MoSc6O12 (No. 148) / HSE06 hybrid DFT / calculated E_g^dir 3.93 eV / calculated band gap with SOC 3.79 eV
Ba2MgHfSe5 (Cmc21) / HSE06 hybrid DFT / calculated E_g^dir 1.72 eV / calculated band gap with SOC 1.50 eV / calculated smallest same-k valence-to-conduction gap with SOC 1.59 eV
Al2InBiS6 (No. 15) / r2SCAN meta-GGA / calculated E_g^dir 2.07 eV / calculated band gap with SOC 1.68 eV
SrCe2S4 (I-42d) / HSE06 hybrid DFT / calculated E_g^dir 3.13 eV